Simulation summary

Formula; Case; Theory; Remark; Result
slab of Si(110) whose top-layer atoms are each capped with one H; etch step (*Si)(*SiH)2SiH + HCl(g) → (*Si)(*SiH)SiHCl + *SiH2 (HCl breaking the Si-Si chain bond), supercell cross-section 1.25 nm²; transition-state theory on HSE06-D3(BJ)//r2SCAN+rVV10 with a CCSD(T) cluster correction; r2SCAN+rVV10 missed its lab check on barriers; "log10 of the forward rate per vacant site (s⁻¹) from the gas at a reactant partial pressure of 1 Torr and 25 °C -29.9; log10 of the forward rate per vacant site (s⁻¹) from the gas at a reactant partial pressure of 1 Torr and 250 °C -15.6; log10 of the forward rate per vacant site (s⁻¹) from the gas at a reactant partial pressure of 1 Torr and 600 °C -7.9; log10(k/s⁻¹) for barrier crossing from the adsorbed state at 25 °C -22.9"
α-quartz SiO2(0001) with 9.7 geminal silanols per nm²; etch step (*O)2SiF2 + COF2(g) → (*O)SiF3 + *OCOF (COF2 breaking the Si-O back bond), 1.44 nm² cell; transition-state theory on HSE06-D3(BJ)//r2SCAN+rVV10 with a CCSD(T) cluster correction; r2SCAN+rVV10 missed its lab check on barriers; "log10 of the forward rate per vacant site (s⁻¹) from the gas at a reactant partial pressure of 1 Torr and 25 °C -44.6; log10 of the forward rate per vacant site (s⁻¹) from the gas at a reactant partial pressure of 1 Torr and 250 °C -25.6; log10 of the forward rate per vacant site (s⁻¹) from the gas at a reactant partial pressure of 1 Torr and 600 °C -15.4; log10(k/s⁻¹) for barrier crossing from the adsorbed state at 25 °C -39.0; log10(k/s⁻¹) for barrier crossing from the adsorbed state at 250 °C -17.9; log10(k/s⁻¹) for barrier crossing from the adsorbed state at 600 °C -6.7"